Formula	Space group	Functional	Theoretical band gap by G0W0, before the exciton [eV]
rhombohedral cadmium titanate	-	G0W0@r2SCAN, before the exciton	4.85
LiSiBO4	I-4	G0W0@r2SCAN, before the exciton	10.28
LuYCl6	R3	G0W0@r2SCAN, before the exciton	7.88
SrBi2O6	P-31m	G0W0@r2SCAN, before the exciton	3.12
SrCaO2	R-3m	G0W0@r2SCAN, before the exciton	5.86
LiLa2HO3	Immm	G0W0@r2SCAN, before the exciton	3.87
Rb2CaMgH6	Fm-3m	G0W0@r2SCAN, before the exciton	6.08
BaGeN2	Cmce	G0W0@r2SCAN, before the exciton	3.70
BaAlH5	Pna21	G0W0@r2SCAN, before the exciton	4.72
triclinic K2Mo4O13	-	G0W0@r2SCAN, before the exciton	5.36
NaH2BS3O12	P1	G0W0@r2SCAN, before the exciton	10.23
RbBa2(N3)5	P2/c	G0W0@r2SCAN, before the exciton	6.94
Ba3SiO3	I-42m	G0W0@r2SCAN, before the exciton	1.45
Ca(SeH)Br	P63mc	G0W0@r2SCAN, before the exciton	5.78
H2SiO2	P4_332	G0W0@r2SCAN, before the exciton	11.00
zircon-type lanthanum phosphate	-	G0W0@r2SCAN, before the exciton	8.54
NaAg2TaTe4	P-42m	G0W0@r2SCAN, before the exciton	2.18
Na3MgNbO5	C2/m	G0W0@r2SCAN, before the exciton	6.03
Cs2KYBr6	Fm-3m	G0W0@r2SCAN, before the exciton	7.16
CsGeH3	P2_1/m	G0W0@r2SCAN, before the exciton	4.41
scheelite-type NH4ReO4	I41/a	G0W0@r2SCAN, before the exciton	7.26
quartz-type boron phosphate	-	G0W0@r2SCAN, before the exciton	11.04
sodium tetrathiotantalate	P-43m	G0W0@r2SCAN, before the exciton	5.96
BaMgNH	P4/nmm	G0W0@r2SCAN, before the exciton	3.21
magnesium metasilicate	Pbcn	G0W0@r2SCAN, before the exciton	8.30
cesium hexafluorohafnate	P-3m1	G0W0@r2SCAN, before the exciton	11.83
lutetium oxyfluoride	R-3m	G0W0@r2SCAN, before the exciton	7.69
Cs3TaS4	Cmc2_1	G0W0@r2SCAN, before the exciton	4.74
MgGe(BO3)2	P-31c	G0W0@r2SCAN, before the exciton	7.16
α-SrCN2	Pnma	G0W0@r2SCAN, before the exciton	5.95
Ca2WPN5	Ima2	G0W0@r2SCAN, before the exciton	1.82
Li3Ga2AlO6	C2/m	G0W0@r2SCAN, before the exciton	7.59